First-principles data

GGA-PBEsol run on ZrPtSi2 in R-3m finished: intrinsic resistivity at 300 K = 21 micro-ohm cm